DFT results

Q: What does PBE+D3(BJ) give for a freestanding sheet of hexagonal gallium telluride (space group P6_3/mmc) (3 ML)?
A: The average nearest-neighbor distance is 2.564 Å, the separation of the outermost nuclei along the surface normal is 21.74 Å and the average interlayer spacing is 8.361 Å.

Q: What does PBE give for the (110) surface of FeNiZnSn (space group P4mm) (8.6 Å film)?
A: The average nearest-neighbor distance is 2.529 Å, the slab thickness between the outermost nuclei is 7.322 Å and the shortest interatomic contact is 2.461 Å.

Q: What does PBE give for the hexagonal close-packed aluminum(11-20) surface (t_film = 7.1 Å)?
A: The average nearest-neighbor distance is 2.809 Å, the slab thickness between the outermost nuclei is 5.642 Å and the shortest interatomic contact is 2.806 Å.

Q: What does PBE give for the SnGe2SeTe2(010) surface (space group P3m1) (t_film = 4.2 Å)?
A: The average nearest-neighbor distance is 2.741 Å, the slab thickness between the outermost nuclei is 2.236 Å and the shortest interatomic contact is 2.602 Å.

Task: estimate the PBE result for the (010) surface of TiSi (titanium monosilicide) (space group Cmmm) (t_film = 16.8 Å).
Answer: average nearest-neighbor distance 2.641 Å, slab thickness between the outermost nuclei 14.69 Å and shortest interatomic contact 2.640 Å

Task: estimate the PBEsol result for the (11-20) surface of wurtzite GaP (space group P63mc) (7.7 Å film).
Answer: average nearest-neighbor distance 2.317 Å, slab thickness between the outermost nuclei 6.120 Å and shortest interatomic contact 2.295 Å

Task: estimate the PBE result for the alpha-tantalum hemicarbide(10-10) surface (t_film = 5.4 Å).
Answer: average nearest-neighbor distance 2.126 Å, slab thickness between the outermost nuclei 4.000 Å and shortest interatomic contact 2.096 Å

Task: estimate the PBE+D3(BJ) result for a freestanding sheet of TiSSe (space group P3m1) (5 ML).
Answer: average nearest-neighbor distance 2.450 Å, separation of the outermost nuclei along the surface normal 26.03 Å and average interlayer spacing 5.759 Å

Q: What does LDA give for the rock-salt barium sulfide(110) surface (t_film = 17.8 Å)?
A: The average nearest-neighbor distance is 3.068 Å, the slab thickness between the outermost nuclei is 15.38 Å and the shortest interatomic contact is 3.012 Å.

Task: estimate the LDA result for the (11-20) surface of RuNiAl6 (space group P-6m2) (4.2 Å film).
Answer: average nearest-neighbor distance 2.431 Å, slab thickness between the outermost nuclei 2.731 Å and shortest interatomic contact 2.371 Å

Q: What does PBE+D3(BJ) give for a freestanding sheet of ordered PtS0.4Se1.6 (space group C2/m) (1-layer)?
A: The average nearest-neighbor distance is 2.472 Å, the separation of the outermost nuclei along the surface normal is 2.922 Å, the a is 3.667 Å and the unit-cell parameter b is 31.77 Å.

Task: estimate the PBEsol result for the epsilon-Cu3Sn(100) surface (space group Pmmn) (t_film = 4.3 Å).
Answer: average nearest-neighbor distance 2.583 Å, slab thickness between the outermost nuclei 2.653 Å and shortest interatomic contact 2.521 Å

Task: estimate the PBE result for the Ta2ZrN3(10-10) surface (space group P-62m) (t_film = 18.3 Å).
Answer: average nearest-neighbor distance 2.114 Å, slab thickness between the outermost nuclei 17.61 Å and shortest interatomic contact 1.933 Å

Q: What does PBEsol give for the Ga2InPAs2(100) surface (space group I-4m2) (t_film = 8.1 Å)?
A: The average nearest-neighbor distance is 2.431 Å, the slab thickness between the outermost nuclei is 6.741 Å and the shortest interatomic contact is 2.334 Å.

Task: estimate the PBEsol result for the β-antimony tetroxide(001) surface (space group C2/c) (t_film = 6.5 Å).
Answer: average nearest-neighbor distance 1.955 Å, slab thickness between the outermost nuclei 6.467 Å and shortest interatomic contact 1.931 Å

Q: What does LDA give for the (111) surface of Al3Co (space group Pm-3m) (10.8 Å film)?
A: The average nearest-neighbor distance is 2.533 Å, the slab thickness between the outermost nuclei is 8.848 Å and the shortest interatomic contact is 2.467 Å.

Task: estimate the r²SCAN result for the ordered Ta0.5Nb0.5C(11-20) surface (space group P-6m2) (t_film = 5.5 Å).
Answer: average nearest-neighbor distance 2.078 Å, slab thickness between the outermost nuclei 4.121 Å and shortest interatomic contact 2.032 Å

Task: estimate the LDA result for the (11-20) surface of VTiCN (space group R3m) (8.8 Å film).
Answer: average nearest-neighbor distance 1.973 Å, slab thickness between the outermost nuclei 7.403 Å and shortest interatomic contact 1.886 Å

Task: estimate the PBE result for the WGe(001) surface (space group P2_13) (t_film = 12.5 Å).
Answer: average nearest-neighbor distance 2.531 Å, slab thickness between the outermost nuclei 11.59 Å and shortest interatomic contact 2.508 Å

Q: What does PBE give for the C2Si(11-20) surface (space group P3m1) (t_film = 8.8 Å)?
A: The average nearest-neighbor distance is 1.674 Å, the slab thickness between the outermost nuclei is 7.754 Å and the shortest interatomic contact is 1.427 Å.

Q: What does PBE give for the HfSnS4(110) surface (space group I4_1/a) (t_film = 4.4 Å)?
A: The average nearest-neighbor distance is 2.389 Å, the slab thickness between the outermost nuclei is 3.187 Å and the shortest interatomic contact is 2.320 Å.

Q: What does PBEsol give for the (001) surface of FeB-type MnB (space group Pnma) (6.1 Å film)?
A: The average nearest-neighbor distance is 1.913 Å, the slab thickness between the outermost nuclei is 4.917 Å and the shortest interatomic contact is 1.705 Å.

Q: What does PBEsol give for the NiCu2(100) surface (space group Immm) (t_film = 5.0 Å)?
A: The average nearest-neighbor distance is 2.408 Å, the slab thickness between the outermost nuclei is 3.617 Å and the shortest interatomic contact is 2.374 Å.

Q: What does PBE give for BaSrZrTiO6 (space group Pm) (remark: doubtful)?
A: The average nearest-neighbor distance is 2.164 Å.